Calculated properties

Formula; Symmetry; Functional; Result
orthorhombic Cd₂HgZnTe₃S; Pmm2; DFT-HSE06; "crystal density 6.081 g/cm³; average nearest-neighbor distance 2.635 Å; unit-cell edge length a 4.411 Å; b lattice parameter 8.971 Å; unit-cell edge length c 6.250 Å; mean Te–neighbor distance (4 nearest neighbors) 2.792 Å"
SrCaNCl; P63mc; DFT-r2SCAN; "crystal density 3.510 g/cm³; average nearest-neighbor distance 2.627 Å; unit-cell edge length a 3.756 Å; unit-cell edge length c 13.72 Å; Cl-site bond length averaged over the 6 nearest neighbours 3.050 Å"
monoclinic AgAu₂O₂; C2/m; DFT-r2SCAN; "crystal density 10.65 g/cm³; average nearest-neighbor distance 2.022 Å; mean Au–neighbor distance (2 nearest neighbors) 2.002 Å; mean Ag–neighbor distance (2 nearest neighbors) 2.104 Å"
trigonal Na₃Nb₂BiO₉; P-3m1; DFT-HSE06; "crystal density 5.329 g/cm³; average nearest-neighbor distance 2.126 Å; unit-cell edge length a 5.625 Å; unit-cell edge length c 6.911 Å; Na-site bond length averaged over the 12 nearest neighbours 2.816 Å"
orthorhombic VZn₃; Fmmm; DFT-PBEsol; "crystal density 7.460 g/cm³; average nearest-neighbor distance 2.614 Å; mean Zn–neighbor distance (12 nearest neighbors) 2.747 Å"
orthorhombic Cd₂BeSeTe₂; Imm2; DFT-r2SCAN; "crystal density 5.508 g/cm³; average nearest-neighbor distance 2.588 Å; unit-cell edge length a 4.244 Å; b lattice parameter 4.298 Å; unit-cell edge length c 18.77 Å; Be-site bond length averaged over the 4 nearest neighbours 2.447 Å"
LiCaTeI; R3m; DFT-r2SCAN; "crystal density 3.123 g/cm³; average nearest-neighbor distance 2.846 Å; unit-cell edge length a 4.886 Å; unit-cell edge length c 23.27 Å; Ca-site bond length averaged over the 4 nearest neighbours 3.029 Å"
cubic AuNbF₆; Fm-3m; DFT-HSE06; "crystal density 3.848 g/cm³; average nearest-neighbor distance 1.977 Å; unit-cell edge length a 8.867 Å; Au-site bond length averaged over the 6 nearest neighbours 2.537 Å"